DFT results

Formula; System; Functional; Remark; Hf-177 isotropic HFCC [MHz]; ¹⁷⁷Hf anisotropic hyperfine parameter b (A∥ = a + 2b) [MHz]
baddeleyite-type hafnium(IV) oxide; interstitial Ti atom, charge +1, spin 1/2, about Ci symmetry, nucleus: Hf with 7 O at 2.03 to 2.25 Å, 4.95 Å from the atom with the most spin, mean of 2 alike; r2SCAN on HSE06 geometries; "hardly checked against measurements for such a metal; the isotropic part lacks core polarization"; 4.38; 0.36